Calculated properties

Task: estimate the DFT (r2SCAN) result for a nearest-neighbor Al$_{Hf}$–H$_{i}$ pair in monoclinic hafnium(IV) oxide (defect charge of -2) (remark: such values missed their lab check, which had only other elements; the frozen core may make Hf's shifts 10 to 20% too large).
Answer: initial-state Hf 4f BE shift vs. pristine bulk (one atom, 1.9 Å from defect center) -0.47 eV, initial-state Hf 4f BE shift vs. pristine bulk (one atom, 2.1 Å from defect center) -0.55 eV, initial-state Hf 4f BE shift vs. pristine bulk (one atom, 3.8 Å from defect center) -0.43 eV and initial-state Hf 4f BE shift vs. pristine bulk (one atom, 4.2 Å from defect center) -0.65 eV